First-principles data

Within r2SCAN+rVV10, PtGeSe [Pmn21] is found to have a formation energy of -0.58 eV per atom.